Pd$_{13}$P$_2$ (P$\bar{1}$) by r2SCAN meta-GGA -> field gradient Vzz (P) -2.62 ×10²¹ V/m², field gradient's asymmetry (P) 0.76
Ti$_5$Si$_2$Te$_2$ (Cmce) by r2SCAN meta-GGA -> field gradient Vzz (Si) 1.56 ×10²¹ V/m², field gradient's asymmetry (Si) 0.17, field gradient Vzz (Te) 7.41 ×10²¹ V/m², field gradient's asymmetry (Te) 0.89
Cu2TeSe (R3m) by r2SCAN meta-GGA -> field gradient Vzz (Te) -7.96 ×10²¹ V/m², field gradient's asymmetry (Te) 0.00, field gradient Vzz (Se) 1.14 ×10²¹ V/m², field gradient's asymmetry (Se) 0.00
ZrPd$_9$Bi$_2$ (P4/mmm) by r2SCAN meta-GGA -> field gradient Vzz (Zr) 1.32 ×10²¹ V/m², field gradient's asymmetry (Zr) 0.00, quadrupole coupling size (Zr) 5.61 MHz, highest NQR line (Zr) 1.68 MHz, field gradient Vzz (Bi) 6.09 ×10²¹ V/m², field gradient's asymmetry (Bi) 0.00
Nb$_3$V$_8$W (P3m1) by r2SCAN meta-GGA -> field gradient Vzz (W) 1.23 ×10²¹ V/m², field gradient's asymmetry (W) 0.00
Y2MgZn3Ga4 (P-4m2) by r2SCAN meta-GGA -> field gradient Vzz (Y) 4.34 ×10²¹ V/m², field gradient's asymmetry (Y) 0.41, field gradient Vzz (Mg) -0.81 ×10²¹ V/m², field gradient's asymmetry (Mg) 0.00, quadrupole coupling size (Mg) 3.89 MHz, highest NQR line (Mg) 1.17 MHz
Sc$_5$MgAg$_3$ (P6$_3$/mcm) by r2SCAN meta-GGA -> field gradient Vzz (Mg) -0.62 ×10²¹ V/m², field gradient's asymmetry (Mg) 0.00, quadrupole coupling size (Mg) 2.98 MHz, highest NQR line (Mg) 0.893 MHz, field gradient Vzz (Ag) 6.27 ×10²¹ V/m², field gradient's asymmetry (Ag) 0.94
La$_2$MnZnC (P4/mmm) by r2SCAN meta-GGA -> field gradient Vzz (La) -31.3 ×10²¹ V/m², field gradient's asymmetry (La) 0.02, quadrupole coupling size (La) 156 MHz, highest NQR line (La) 33.5 MHz, field gradient Vzz (Mn) -19.5 ×10²¹ V/m², field gradient's asymmetry (Mn) 0.00
YPt$_2$Zn$_5$ (Immm) by r2SCAN meta-GGA -> field gradient Vzz (Y) 12.8 ×10²¹ V/m², field gradient's asymmetry (Y) 0.06
Rb$_2$SeBr$_2$Cl$_4$ (I4/mmm) by r²SCAN+rVV10 -> field gradient Vzz (Br) 46.7 ×10²¹ V/m², field gradient's asymmetry (Br) 0.00, quadrupole coupling size (Br) 348 MHz, highest NQR line (Br) 174 MHz, field gradient Vzz (Cl) 21.1 ×10²¹ V/m², field gradient's asymmetry (Cl) 0.03
Cs$_6$Br$_5$Cl (C2/m) by r²SCAN+rVV10 -> field gradient Vzz (Cl) 0.094 ×10²¹ V/m², field gradient's asymmetry (Cl) 0.01, quadrupole coupling size (Cl) 0.186 MHz, highest NQR line (Cl) 0.093 MHz
In$_2$NpO$_6$ (P4$_2$/mnm) by r²SCAN+U -> field gradient Vzz (In) 4.66 ×10²¹ V/m², field gradient's asymmetry (In) 0.04, quadrupole coupling size (In) 86.9 MHz, highest NQR line (In) 14.5 MHz
La$_2$Ni (C2/m) by r2SCAN meta-GGA -> field gradient Vzz (Ni) 2.92 ×10²¹ V/m², field gradient's asymmetry (Ni) 0.72, quadrupole coupling size (Ni) 11.5 MHz, highest NQR line (Ni) 6.20 MHz
Mo2SeS3 (P3m1) by r²SCAN+rVV10 -> field gradient Vzz (Se) -10.4 ×10²¹ V/m², field gradient's asymmetry (Se) 0.00
MgPSeS$_2$ (C2/m) by r²SCAN+rVV10 -> field gradient Vzz (Se) 46.6 ×10²¹ V/m², field gradient's asymmetry (Se) 0.13, field gradient Vzz (S) 18.9 ×10²¹ V/m², field gradient's asymmetry (S) 0.08, quadrupole coupling size (S) 31.6 MHz, highest NQR line (S) 15.8 MHz
Sc$_3$Co$_2$In (P4/mmm) by r2SCAN meta-GGA -> field gradient Vzz (Co) 1.92 ×10²¹ V/m², field gradient's asymmetry (Co) 0.00, quadrupole coupling size (Co) 19.5 MHz, highest NQR line (Co) 4.19 MHz, field gradient Vzz (In) -7.70 ×10²¹ V/m², field gradient's asymmetry (In) 0.00
LaIn$_2$Sb$_2$ (Cmcm) by r²SCAN+rVV10 -> field gradient Vzz (La) 6.00 ×10²¹ V/m², field gradient's asymmetry (La) 0.39, quadrupole coupling size (La) 29.9 MHz, highest NQR line (La) 6.31 MHz
Ti$_2$Pt$_2$AlSb (I$\bar{4}$2d) by r2SCAN meta-GGA -> field gradient Vzz (Ti) -2.27 ×10²¹ V/m², field gradient's asymmetry (Ti) 0.94, quadrupole coupling size (Ti) 13.6 MHz, highest NQR line (Ti) 2.64 MHz, field gradient Vzz (Al) -0.191 ×10²¹ V/m², field gradient's asymmetry (Al) 0.00
Sr2Cu6Sb5 (I4/mmm) by r2SCAN meta-GGA -> field gradient Vzz (Sr) 0.15 ×10²¹ V/m², field gradient's asymmetry (Sr) 0.00, quadrupole coupling size (Sr) 1.09 MHz, highest NQR line (Sr) 0.182 MHz
PbAlTeO6 (P-31c) by r2SCAN meta-GGA -> field gradient Vzz (Pb) -8.05 ×10²¹ V/m², field gradient's asymmetry (Pb) 0.00, field gradient Vzz (Al) 0.66 ×10²¹ V/m², field gradient's asymmetry (Al) 0.00, quadrupole coupling size (Al) 2.33 MHz, highest NQR line (Al) 0.698 MHz
Sc$_2$Pt$_5$Zn (Pbam) by r2SCAN meta-GGA -> field gradient Vzz (Sc) -0.84 ×10²¹ V/m², field gradient's asymmetry (Sc) 0.08, quadrupole coupling size (Sc) 4.48 MHz, highest NQR line (Sc) 0.959 MHz, field gradient Vzz (Zn) 2.58 ×10²¹ V/m², field gradient's asymmetry (Zn) 0.06
double perovskite La$_2$CoPtO$_6$ by r²SCAN+U -> field gradient Vzz (La) -11.4 ×10²¹ V/m², field gradient's asymmetry (La) 0.39, quadrupole coupling size (La) 56.9 MHz, highest NQR line (La) 12.0 MHz, field gradient Vzz (Co) 8.91 ×10²¹ V/m², field gradient's asymmetry (Co) 0.34
RbHg$_2$InI$_4$ (P1) by r²SCAN+rVV10 -> field gradient Vzz (Rb) -2.05 ×10²¹ V/m², field gradient's asymmetry (Rb) 0.89, quadrupole coupling size (Rb) 6.61 MHz, highest NQR line (Rb) 3.72 MHz, field gradient Vzz (In) -3.54 ×10²¹ V/m², field gradient's asymmetry (In) 0.69
Sc$_5$Zn$_4$Al (P4/mmm) by r2SCAN meta-GGA -> field gradient Vzz (Al) -0.85 ×10²¹ V/m², field gradient's asymmetry (Al) 0.00, quadrupole coupling size (Al) 3.02 MHz, highest NQR line (Al) 0.907 MHz